Relaxed structures from a DFT study of N on O's site near the interface of amorphous HfO2 on amorphous InGaZn4O7

They can include metastable forms and reference structures, such as a clean host or a free molecule. Learned potentials proposed many of the starting structures, and made any amorphous part.

A periodic cell (Ga11Hf40In11NO156Zn44, net moment 1 μB), relaxed in r2SCAN:
263
Lattice="11 0 0 0 11 0 0 0 26.5684" pbc="T T T"
O 4.448 8.485 0.261
O 3.029 6.249 0.426
O 0.25 7.297 0.631
In 1.51 2.562 0.826
O 6.799 9.015 0.877
O 9.683 9.507 0.906
Zn 10.964 10.962 0.939
Zn 2.137 8.27 1.047
O 1.744 10.153 0.976
Zn 7.32 7.155 1.141
O 6.103 5.641 1.347
Zn 5.906 1.831 1.428
O 1.234 4.515 1.428
O 5.177 0.037 1.474
In 7.962 10.534 1.631
N 4.042 8.301 1.718
O 10.832 1.658 1.989
Zn 4.354 6.328 1.954
Zn 3.276 10.929 1.992
Zn 10.162 7.967 2.22
O 7.79 1.459 2.346
O 2.632 1.796 2.429
O 5.418 3.268 2.583
Zn 5.472 9.253 2.563
O 8.86 4.17 2.671
Zn 6.878 4.476 2.709
Ga 9.282 2.414 2.781
O 8.43 7.293 2.793
Zn 1.473 5.235 3.147
O 3.449 5.605 3.573
O 6.991 9.95 3.594
Zn 0.999 1.837 3.679
In 3.728 3.221 3.665
O 0.105 6.52 3.662
O 10.312 9.192 3.914
O 3.989 10.497 3.905
In 9.032 5.732 4.134
O 1.74 3.574 4.348
Zn 5.742 0.286 4.373
O 9.989 1.894 4.499
O 2.258 8.267 4.534
Zn 8.204 8.74 4.513
O 7.077 4.899 4.642
Zn 10.166 10.959 4.722
Ga 0.433 7.962 4.774
O 4.983 2.066 5.016
Ga 3.441 6.817 5.001
O 1.308 0.277 5.055
Ga 2.778 9.98 5.134
Zn 6.344 3.362 5.457
O 5.058 7.401 5.609
O 8.28 7.212 5.683
Zn 1.008 4.626 5.865
O 10.04 4.951 5.864
Zn 9.551 3.052 6.103
Zn 6.525 6.152 6.115
O 8.883 10.356 6.062
O 2.378 5.998 6.353
O 5.99 10.841 6.355
Ga 1.196 1.317 6.619
O 0.137 7.92 6.584
O 7.758 2.399 6.703
Zn 5.351 8.976 6.735
Zn 4.672 1.312 6.77
Ga 7.678 0.478 6.909
O 0.48 2.974 6.897
O 5.345 4.512 6.878
O 3.303 9.473 6.863
In 9.467 6.566 7.337
O 2.854 1.11 7.4
Zn 10.197 9.555 7.365
Zn 3.72 5.186 7.625
O 0.076 0.3 7.678
Zn 1.904 7.602 7.693
O 7.642 5.511 7.964
O 6.331 8.308 8.322
In 6.615 3.624 8.396
O 5.229 2.013 8.505
Ga 2.68 10.446 8.456
O 7.697 0.247 8.724
Zn 0.634 3.868 8.7
O 10.744 5.593 8.724
O 9.411 8.385 8.747
O 2.594 4.117 8.935
O 3.447 6.879 8.865
O 1.444 9.113 8.858
Zn 3.315 2.327 9.228
Ga 0.238 0.916 9.423
Zn 4.635 8.335 9.439
Zn 5.758 0.527 9.61
In 6.743 6.432 9.609
O 4.203 10.235 9.588
O 2.04 0.766 9.827
O 10.666 2.589 9.796
In 7.705 9.326 9.789
O 5.327 4.885 10.019
In 10.942 8.949 10.345
Zn 8.286 1.345 10.413
O 7.378 3.113 10.402
O 10.096 10.89 10.383
In 3.282 5.503 10.498
Ga 10.308 5.909 10.464
O 6.055 7.987 10.844
O 8.452 6.116 10.873
O 4.079 2.083 11.054
O 0.563 7.107 11.076
O 6.921 10.979 11.088
Zn 5.581 3.345 11.352
O 8.947 8.865 11.501
In 3.337 10.974 11.529
Zn 8.431 4.258 11.631
O 10.432 4.543 11.72
Zn 10.776 2.615 11.759
O 1.588 9.792 11.933
O 2.278 4.587 12.11
O 3.722 6.887 12.123
Zn 2.075 7.954 12.19
O 9.087 1.6 12.297
Zn 9.404 10.63 12.254
Zn 2.746 2.657 12.403
Zn 8.32 7.375 12.545
Ga 5.186 7.946 12.568
O 4.728 9.734 12.586
Zn 6.395 10.777 12.941
O 1.018 1.813 12.97
Zn 0.568 5.446 13.079
O 5.151 4.005 13.161
O 6.564 7.03 13.417
O 3.715 0.925 13.469
O 8.191 4.106 13.561
Zn 3.499 5.111 13.623
Zn 1.055 10.856 13.692
O 6.552 1.608 13.79
O 1.396 7.119 13.793
Ga 8.281 2.274 13.868
O 9.565 6.663 13.883
O 10.215 9.969 13.882
Zn 6.49 5.086 13.962
Zn 10.758 8.123 14.346
O 7.175 9.59 14.295
O 2.955 3.196 14.399
O 10.936 4.265 14.64
Zn 4.092 10.255 14.605
Hf 4.811 2.224 14.675
O 4.533 8.212 14.739
O 2.194 9.719 14.888
Hf 1.133 2.68 14.977
O 9.328 1.526 15.187
Hf 9.286 5.257 15.34
O 3.12 5.752 15.435
Hf 2.596 7.71 15.43
Hf 8.758 10.32 15.383
Hf 6.519 7.844 15.537
O 0.99 0.849 15.612
O 7.267 5.89 15.604
O 4.779 0.685 16.027
O 5.1 3.757 16.033
O 8.482 8.342 16.128
O 8.204 3.755 16.229
O 0.664 7.943 16.178
O 7.551 0.456 16.557
O 10.266 9.993 16.636
O 1.835 3.296 16.803
Hf 1.328 10.267 16.869
O 5.394 6.573 17.023
O 5.891 9.101 17.03
Hf 3.391 4.61 17.101
O 9.831 6.026 17.121
Hf 8.741 2.066 17.224
O 2.921 8.77 17.196
Hf 6.605 4.71 17.366
Hf 10.114 8.032 17.482
Hf 5.857 0.068 17.673
O 1.966 0.681 18.097
O 10.258 3.506 18.058
Hf 4.485 7.927 18.201
O 10.161 1.024 18.303
O 7.247 2.848 18.33
O 2.975 6.214 18.294
Hf 0.919 2.285 18.51
O 4.888 4.266 18.491
O 7.691 5.78 18.719
O 0.356 9.391 18.67
O 8.769 8.673 18.939
O 7.5 0.278 19.031
O 4.717 9.887 18.974
O 5.096 1.487 19.213
O 2.318 3.787 19.204
Hf 9.563 5.101 19.159
O 0.281 6.843 19.318
Hf 9.371 10.612 19.59
O 5.676 7.454 19.845
Hf 1.858 5.681 20.035
Hf 4.192 3.216 20.068
Hf 7.213 1.994 20.323
Hf 7.682 7.732 20.34
O 8.658 3.63 20.376
Hf 1.076 8.777 20.4
O 0.641 1.967 20.512
O 2.783 7.57 20.575
O 2.403 10.302 20.645
Hf 4.36 10.974 20.568
O 10.949 4.664 20.72
O 8.987 1.128 20.864
O 8.985 6.399 20.919
O 5.893 3.424 21.099
O 10.885 10.339 21.083
O 3.345 1.669 21.204
O 3.552 4.971 21.177
O 8.369 9.524 21.323
O 6.173 0.519 21.444
Hf 10.038 2.743 21.546
Hf 4.702 7.397 21.669
Hf 1.595 0.732 21.896
O 4.74 9.454 21.893
O 10.946 7.982 22.112
O 6.733 7.997 22.218
O 1.402 5.957 22.28
Hf 10.238 5.886 22.414
O 5.724 5.892 22.618
O 7.82 2.551 22.674
Hf 6.593 10.06 22.744
O 1.668 3.17 22.852
Hf 9.929 9.913 22.906
O 10.815 1.137 22.963
Hf 6.509 4.085 22.973
Hf 2.896 4.591 23.071
O 1.561 9.731 23.109
O 10.278 3.955 23.18
O 3.581 7.409 23.345
O 8.286 5.527 23.432
Hf 1.548 7.703 23.502
O 4.595 3.458 23.595
O 8.289 10.912 23.572
O 2.365 0.986 23.849
O 8.835 8.337 23.888
Hf 7.151 7.09 24.134
O 5.742 0.585 24.24
Hf 0.498 2.496 24.478
Hf 7.745 1.549 24.638
O 10.98 6.755 24.567
O 5.962 8.841 24.569
O 2.433 5.739 24.684
Hf 4.058 1.891 24.858
Zn 9.105 4.191 24.881
O 10.759 9.742 24.855
O 7.15 3.609 24.975
O 9.517 2.144 25.106
Hf 1.831 10.459 25.148
O 5.649 6.074 25.225
Hf 3.967 7.109 25.392
O 2.196 8.403 25.359
O 2.4 3.021 25.523
O 10.96 4.153 25.686
Hf 9.863 8.138 25.703
O 3.713 0.021 25.782
O 0.769 1.036 26.003
O 8.245 6.973 25.97
Hf 5.623 10.22 26.088
O 7.302 0.428 26.321
Zn 5.892 4.422 26.334
Hf 1.129 5.643 26.304
O 5.086 2.631 26.381

A periodic cell (Ga11Hf40In11NO156Zn44, charge -1), relaxed in r2SCAN:
263
Lattice="11 0 0 0 11 0 0 0 26.5684" pbc="T T T"
O 3.051 6.335 0.589
O 10.974 7.1 0.569
In 1.427 2.533 0.827
O 6.782 8.97 0.854
O 9.648 9.488 0.926
O 1.778 9.973 0.858
Zn 0.021 10.847 0.962
Zn 7.293 7.082 1.088
Zn 2.82 8.313 1.193
O 6.125 5.517 1.288
Zn 5.709 1.891 1.434
O 5.17 0.046 1.463
O 1.319 4.49 1.495
In 7.918 10.578 1.572
Zn 4.254 5.394 1.936
O 10.685 1.596 1.963
Zn 10.151 7.928 2.193
Zn 3.292 10.728 2.171
O 7.59 1.528 2.304
Zn 5.558 9.102 2.341
O 2.428 1.574 2.378
O 4.963 3.443 2.511
O 8.75 4.137 2.635
Ga 9.149 2.378 2.741
Zn 6.755 4.314 2.703
O 8.386 7.253 2.758
N 3.795 8.749 2.808
Zn 1.546 5.229 3.253
O 7.045 9.959 3.537
O 3.359 5.823 3.592
Zn 0.81 1.844 3.66
O 0.085 6.522 3.679
In 3.639 2.549 3.835
O 10.201 9.166 3.936
In 8.98 5.701 4.079
O 3.805 0.237 4.239
Ga 3.649 7.539 4.211
Zn 5.796 0.177 4.383
O 1.755 3.453 4.389
Zn 8.163 8.647 4.4
O 9.832 1.897 4.469
O 6.982 4.94 4.545
Zn 10.08 10.945 4.731
Ga 0.336 7.953 4.835
O 2.084 8.468 4.907
O 1.13 0.362 5.112
O 5.243 2.115 5.106
Ga 2.676 10.186 5.211
O 4.986 7.608 5.508
Zn 6.384 3.504 5.6
O 8.143 7.185 5.669
O 9.944 4.938 5.811
Zn 0.951 4.596 5.868
Zn 6.327 6.28 5.868
Zn 9.487 3.056 6.103
O 8.897 10.467 6.162
O 6.051 10.846 6.368
O 2.077 5.915 6.599
O 10.9 7.904 6.613
Ga 1.13 1.381 6.676
Zn 4.637 1.209 6.75
O 7.751 2.466 6.812
Zn 5.346 9.023 6.766
O 0.335 2.988 6.941
O 5.407 4.72 6.945
O 3.443 9.822 6.884
Ga 7.669 0.551 6.977
In 9.373 6.527 7.313
O 2.81 1.316 7.411
Zn 10.126 9.571 7.41
Zn 3.654 5.297 7.47
O 0.16 0.245 7.766
Zn 1.668 7.392 7.772
O 7.775 5.417 8.18
O 6.319 8.312 8.343
O 5.247 2.026 8.47
In 6.586 3.666 8.469
Ga 2.641 10.442 8.476
Zn 0.671 3.95 8.7
O 10.766 5.679 8.73
O 7.685 0.274 8.784
O 9.353 8.41 8.813
O 1.463 9.018 8.836
O 3.477 6.881 8.908
O 2.619 4.129 8.953
Zn 3.324 2.345 9.187
Zn 4.606 8.345 9.447
Ga 0.256 0.949 9.471
Zn 5.725 0.57 9.635
In 6.741 6.462 9.624
O 4.199 10.243 9.612
O 2.056 0.724 9.839
O 10.741 2.635 9.817
In 7.666 9.347 9.837
O 5.379 4.879 10.082
In 10.927 8.965 10.328
O 10.116 10.916 10.425
Zn 8.262 1.333 10.469
O 7.376 3.095 10.457
In 3.329 5.48 10.477
Ga 10.27 5.942 10.463
O 8.436 6.148 10.931
O 6.049 8.006 10.865
O 4.089 2.078 11.03
O 0.508 7.139 11.117
O 6.871 10.998 11.12
Zn 5.592 3.322 11.394
O 8.923 8.908 11.541
In 3.349 10.967 11.534
Zn 8.421 4.278 11.64
O 10.421 4.564 11.712
Zn 10.78 2.644 11.776
O 1.598 9.783 11.931
O 2.292 4.583 12.096
O 3.726 6.873 12.132
Zn 2.075 7.939 12.17
O 9.1 1.606 12.323
Zn 9.434 10.645 12.288
Zn 2.756 2.655 12.392
Zn 8.322 7.403 12.571
Ga 5.179 7.941 12.589
O 4.721 9.728 12.615
O 1.029 1.81 12.963
Zn 6.391 10.776 12.974
Zn 0.574 5.449 13.058
O 5.15 3.999 13.184
O 6.564 7.023 13.429
O 3.73 0.936 13.458
O 8.19 4.102 13.568
Zn 3.488 5.114 13.621
Zn 1.073 10.851 13.689
O 6.557 1.617 13.804
O 1.412 7.106 13.786
Ga 8.29 2.273 13.898
O 9.571 6.659 13.887
O 10.237 9.962 13.903
Zn 6.489 5.084 13.975
Zn 10.771 8.11 14.343
O 7.191 9.582 14.296
O 2.957 3.193 14.395
O 10.945 4.253 14.614
Zn 4.096 10.256 14.611
Hf 4.813 2.233 14.685
O 4.543 8.199 14.741
O 2.207 9.708 14.878
Hf 1.14 2.673 14.979
O 9.356 1.524 15.202
Hf 9.29 5.233 15.321
O 3.127 5.741 15.443
Hf 2.608 7.699 15.421
Hf 8.774 10.303 15.396
Hf 6.536 7.835 15.539
O 1.011 0.835 15.6
O 7.279 5.878 15.608
O 4.776 0.677 16.023
O 5.114 3.755 16.049
O 8.497 8.326 16.118
O 8.206 3.733 16.225
O 0.678 7.931 16.164
O 7.547 0.462 16.528
O 10.277 9.973 16.652
O 1.848 3.288 16.799
Hf 1.337 10.255 16.866
O 5.409 6.572 17.014
O 5.905 9.101 17.021
Hf 3.398 4.613 17.125
O 9.83 5.997 17.091
Hf 8.748 2.05 17.244
O 2.929 8.773 17.183
Hf 6.624 4.714 17.376
Hf 10.146 7.991 17.486
Hf 5.864 0.07 17.668
O 1.982 0.666 18.091
O 10.274 3.491 18.055
Hf 4.492 7.924 18.185
O 10.196 1.009 18.286
O 7.269 2.883 18.344
O 2.988 6.224 18.299
Hf 0.934 2.273 18.509
O 4.911 4.278 18.5
O 7.718 5.83 18.733
O 0.392 9.347 18.664
O 8.779 8.664 18.899
O 7.539 0.317 18.985
O 4.742 9.879 18.973
O 5.098 1.485 19.19
O 2.345 3.791 19.186
Hf 9.612 5.101 19.163
O 0.255 6.765 19.237
Hf 9.389 10.595 19.581
O 5.653 7.403 19.811
Hf 4.21 3.217 20.075
Hf 1.85 5.661 20.056
Hf 7.691 7.65 20.249
Hf 7.25 2.006 20.327
O 8.688 3.648 20.38
Hf 1.12 8.805 20.41
O 0.679 1.974 20.508
O 2.773 7.556 20.601
Hf 4.393 10.974 20.572
O 10.988 4.646 20.711
O 2.437 10.313 20.656
O 9.028 1.139 20.824
O 9.015 6.389 20.92
O 5.917 3.426 21.086
O 10.911 10.352 21.064
O 3.385 1.668 21.221
O 3.567 4.963 21.177
O 8.39 9.513 21.262
O 6.207 0.521 21.406
Hf 10.07 2.75 21.548
Hf 4.723 7.374 21.653
Hf 1.618 0.742 21.915
O 4.78 9.431 21.872
O 10.994 7.96 22.035
O 6.768 7.955 22.113
O 1.42 5.912 22.286
Hf 10.229 5.902 22.47
O 7.856 2.537 22.626
O 5.769 5.882 22.594
Hf 6.708 10.006 22.637
O 10.833 1.149 22.94
O 1.717 3.138 22.867
Hf 9.995 9.862 22.897
Hf 6.545 4.072 22.955
Hf 2.906 4.594 23.092
O 1.537 9.703 23.094
O 10.329 3.951 23.191
O 8.301 5.484 23.426
O 3.612 7.329 23.352
Hf 1.575 7.675 23.467
O 8.35 10.89 23.515
O 4.62 3.484 23.592
O 8.918 8.245 23.762
O 2.325 0.953 23.873
Hf 7.166 7.096 24.067
O 5.753 0.648 24.216
O 6.216 8.95 24.433
Hf 0.531 2.443 24.488
O 10.965 6.706 24.471
Hf 7.77 1.496 24.6
Hf 4.048 1.891 24.831
O 2.433 5.654 24.766
O 7.197 3.568 24.935
Zn 9.154 4.146 24.882
O 10.739 9.729 24.855
O 9.542 2.123 25.084
O 5.673 6.101 25.187
Hf 1.846 10.378 25.22
O 2.102 8.289 25.317
Hf 3.95 7.063 25.42
O 2.397 2.965 25.553
O 3.722 0.057 25.742
Hf 9.87 8.089 25.671
O 10.989 4.11 25.754
O 8.198 7.006 25.91
O 0.764 0.974 26.031
Hf 5.6 10.214 25.982
Zn 5.968 4.411 26.213
O 7.353 0.37 26.256
O 5.083 2.67 26.349
Hf 1.117 5.636 26.38
O 4.427 8.611 26.477

A periodic cell (Ga11Hf40In11NO156Zn44, charge +2, net moment 1 μB), relaxed in r2SCAN:
263
Lattice="11 0 0 0 11 0 0 0 26.5684" pbc="T T T"
O 7.346 8.949 0.209
O 4.605 8.523 0.349
O 2.816 6.628 0.572
O 0.029 7.306 0.604
In 1.888 2.559 0.735
Zn 1.841 8.305 0.907
O 9.797 9.63 0.934
Zn 7.305 6.993 1.045
Zn 0.134 0.017 1.056
Zn 5.691 1.735 1.149
O 1.445 4.497 1.339
O 6.13 5.406 1.371
O 1.786 10.033 1.544
O 5.306 10.82 1.476
N 4.9 7.994 1.558
In 7.935 10.485 1.567
Zn 4.342 6.137 1.828
O 0.24 1.779 1.976
Zn 3.402 10.908 2.032
Zn 10.105 8.064 2.243
O 2.966 1.814 2.374
O 5.778 2.848 2.67
O 9.016 4.072 2.651
Zn 7.048 4.273 2.654
O 8.42 7.2 2.668
O 8.705 0.88 2.85
Ga 9.695 2.42 2.823
Zn 5.446 9.227 2.865
Zn 1.547 5.169 3.108
O 3.59 5.556 3.522
In 3.978 3.24 3.638
O 0.198 6.486 3.628
O 7.063 9.915 3.588
Zn 1.314 1.761 3.681
O 10.3 9.159 3.941
O 4.194 10.369 3.921
In 9.103 5.722 4.078
O 1.963 3.566 4.305
Zn 9.794 0.074 4.376
Zn 5.886 0.37 4.391
O 2.351 8.241 4.496
O 10.366 1.977 4.587
O 7.154 4.852 4.572
Zn 8.266 8.789 4.635
Ga 0.508 7.96 4.719
O 1.603 0.296 5.023
Ga 3.529 6.787 4.962
O 5.066 2.082 5.082
Ga 2.894 9.937 5.132
Zn 6.486 3.345 5.499
O 5.156 7.429 5.493
O 8.338 7.174 5.643
Zn 1.118 4.59 5.809
O 10.136 4.959 5.822
Zn 6.588 6.132 6.043
O 8.901 10.385 6.003
Zn 9.69 3.056 6.122
O 2.479 5.979 6.303
O 6.057 10.853 6.346
O 0.215 7.918 6.536
Ga 1.249 1.302 6.55
O 7.874 2.404 6.692
Zn 5.415 8.968 6.713
Zn 4.712 1.285 6.804
O 5.426 4.546 6.85
Ga 7.739 0.494 6.926
O 0.63 2.995 6.904
O 3.398 9.449 6.864
In 9.545 6.562 7.305
Zn 10.275 9.578 7.274
O 2.898 1.108 7.422
O 0.1 0.333 7.622
Zn 3.79 5.191 7.625
Zn 1.969 7.616 7.661
O 7.71 5.511 7.952
O 6.376 8.312 8.292
In 6.648 3.661 8.421
O 5.289 2.039 8.503
Ga 2.724 10.459 8.451
O 7.731 0.267 8.727
Zn 0.707 3.882 8.697
O 10.791 5.594 8.704
O 9.45 8.419 8.671
O 3.497 6.891 8.83
O 1.472 9.137 8.803
O 2.665 4.139 8.935
Zn 3.336 2.327 9.22
Ga 0.262 0.932 9.378
Zn 4.671 8.352 9.425
In 6.799 6.463 9.574
O 4.236 10.249 9.585
Zn 5.768 0.571 9.661
O 2.056 0.771 9.823
O 10.71 2.608 9.772
In 7.75 9.353 9.762
O 5.381 4.912 9.994
In 10.966 8.972 10.294
Zn 8.315 1.353 10.421
O 7.403 3.123 10.403
Ga 10.345 5.917 10.444
O 10.116 10.913 10.352
In 3.323 5.526 10.493
O 8.489 6.129 10.844
O 6.106 8.011 10.81
O 4.112 2.084 11.037
O 0.594 7.132 11.015
O 6.95 10.985 11.09
Zn 5.6 3.363 11.356
O 8.983 8.875 11.462
In 3.327 10.98 11.527
Zn 8.46 4.28 11.623
Zn 10.798 2.619 11.738
O 10.46 4.554 11.703
O 1.573 9.808 11.915
O 3.727 6.954 12.042
O 2.317 4.598 12.103
Zn 2.062 7.969 12.169
Zn 9.438 10.633 12.243
O 9.108 1.608 12.293
Zn 2.767 2.658 12.4
Zn 8.327 7.399 12.513
Ga 5.2 7.972 12.523
O 4.737 9.753 12.566
Zn 6.396 10.796 12.944
O 1.029 1.818 12.961
Zn 0.571 5.439 13.085
O 5.141 4.022 13.156
O 6.566 7.064 13.386
O 3.72 0.94 13.459
O 8.175 4.115 13.538
Zn 3.477 5.081 13.664
Zn 1.033 10.866 13.69
O 6.541 1.626 13.784
O 1.381 7.122 13.762
Ga 8.273 2.28 13.852
Zn 6.478 5.123 13.928
O 9.543 6.669 13.861
O 10.192 9.975 13.898
Zn 10.732 8.121 14.344
O 7.158 9.616 14.316
O 2.944 3.193 14.407
O 10.911 4.262 14.63
Zn 4.072 10.262 14.593
Hf 4.804 2.234 14.689
O 4.514 8.225 14.73
O 2.168 9.734 14.875
Hf 1.113 2.678 14.975
O 9.293 1.539 15.195
Hf 9.245 5.258 15.307
O 3.079 5.761 15.45
Hf 2.569 7.725 15.399
Hf 8.747 10.324 15.416
Hf 6.5 7.873 15.525
O 0.952 0.853 15.623
O 7.219 5.912 15.584
O 4.755 0.692 16.029
O 5.063 3.775 16.054
O 8.456 8.352 16.141
O 8.139 3.775 16.213
O 0.629 7.931 16.161
O 7.534 0.454 16.605
O 10.246 9.985 16.692
O 1.794 3.302 16.806
Hf 1.3 10.254 16.875
O 5.349 6.576 17.026
Hf 3.333 4.634 17.128
O 9.743 6.013 17.093
O 5.866 9.102 17.053
Hf 8.702 2.101 17.214
O 2.895 8.77 17.169
Hf 6.547 4.741 17.349
Hf 10.102 7.998 17.503
Hf 5.812 0.068 17.682
O 1.898 0.673 18.117
O 10.199 3.511 18.07
Hf 4.44 7.937 18.189
O 10.081 1.023 18.325
O 7.214 2.879 18.338
O 2.915 6.233 18.348
Hf 0.858 2.289 18.499
O 4.84 4.296 18.506
O 7.631 5.867 18.75
O 0.411 9.284 18.69
O 8.743 8.675 18.97
O 4.66 9.903 18.994
O 7.403 0.272 19.085
O 5.063 1.52 19.244
O 2.249 3.81 19.201
Hf 9.524 5.126 19.16
O 0.13 6.684 19.239
Hf 9.269 10.635 19.607
O 5.514 7.39 19.877
Hf 4.117 3.267 20.085
Hf 1.766 5.686 20.052
Hf 7.575 7.638 20.246
Hf 7.139 2.019 20.31
O 8.584 3.651 20.417
O 0.521 1.991 20.496
Hf 1.042 8.871 20.489
Hf 4.311 0.018 20.58
O 2.631 7.544 20.674
O 2.346 10.371 20.672
O 10.86 4.663 20.796
O 8.897 1.155 20.905
O 8.907 6.399 20.921
O 5.846 3.484 21.104
O 10.779 10.383 21.089
O 3.263 1.728 21.152
O 3.383 4.896 21.295
O 8.274 9.538 21.364
O 6.104 0.553 21.503
Hf 9.953 2.78 21.58
Hf 4.577 7.419 21.727
Hf 1.507 0.836 21.875
O 4.702 9.453 21.869
O 10.809 7.971 22.131
O 6.662 7.915 22.153
O 1.267 5.916 22.433
Hf 10.104 5.871 22.447
Hf 6.616 9.989 22.648
O 7.759 2.577 22.75
O 1.433 3.034 22.806
O 5.529 5.933 22.823
Hf 9.859 9.934 22.929
Hf 6.418 4.11 22.954
O 1.396 9.725 23.027
O 10.75 1.077 23.08
Hf 2.664 4.469 23.172
O 10.106 3.954 23.284
O 8.098 5.535 23.343
O 3.394 7.495 23.389
O 4.494 3.446 23.582
Hf 1.334 7.702 23.561
O 2.597 0.852 23.671
O 8.194 10.908 23.658
O 8.596 8.383 23.975
Hf 6.983 7.077 24.125
O 5.713 0.677 24.369
O 5.771 8.854 24.462
Hf 7.73 1.636 24.629
Hf 0.21 2.578 24.578
O 10.81 6.776 24.606
Hf 4.027 1.837 24.762
O 2.368 5.748 24.824
O 10.716 9.61 24.838
Hf 1.798 10.499 24.949
O 7.03 3.638 25.019
Zn 8.864 4.673 25.142
O 9.45 2.006 25.349
O 2.207 3.071 25.267
O 5.524 6.188 25.407
Hf 3.835 7.192 25.372
O 2.151 8.532 25.394
O 10.704 4.239 25.787
Hf 9.544 8.248 25.809
O 3.664 10.975 25.839
O 8.274 6.544 25.879
O 0.893 0.982 26.004
Hf 5.67 10.248 25.999
Zn 5.744 4.395 26.298
Hf 0.947 5.675 26.329
O 7.12 0.744 26.527
O 4.617 2.767 26.472
